Mo2RhCo (space group Pmmm, no. 47), [001] axis strained uniaxially by +1.2% by BLYP → density of states within about 0.2 eV of the Fermi level 0.664 states/eV per atom, mean Fermi velocity 4.563 10⁵ m/s
LaAgGa2 (space group R-3m, no. 166) by LDA → density of states within about 0.2 eV of the Fermi level 0.476 states/eV per atom, mean Fermi velocity 5.466 10⁵ m/s
Mg2PtAg (space group P4/mmm, no. 123) by HSE06 (remark: doubtful) → density of states within about 0.2 eV of the Fermi level 0.278 states/eV per atom
BaSbSi (space group P-6m2, no. 187) by rev-vdW-DF2 → density of states within about 0.2 eV of the Fermi level 0.526 states/eV per atom, mean Fermi velocity 6.372 10⁵ m/s
Cu2Co2PtNi (space group P4/mmm), -0.5% biaxial strain in the (001) plane by LDA → density of states within about 0.2 eV of the Fermi level 1.210 states/eV per atom, spin polarisation near the Fermi level -65.98 %, largest spin moment on one atom 1.662 μB
Hf2CN (space group Pmma), on the lattice of Nb2CN by HSE06 → density of states within about 0.2 eV of the Fermi level 0.259 states/eV per atom
Mn2Co3Al (space group Cmmm, no. 65), +1.5% (100) biaxial strain by WC → density of states within about 0.2 eV of the Fermi level 0.487 states/eV per atom, spin polarisation near the Fermi level 78.42 %, largest spin moment on one atom 2.811 μB
Rh2Ir (space group Immm) by vdW-DF-cx → density of states within about 0.2 eV of the Fermi level 1.105 states/eV per atom, mean Fermi velocity 4.950 10⁵ m/s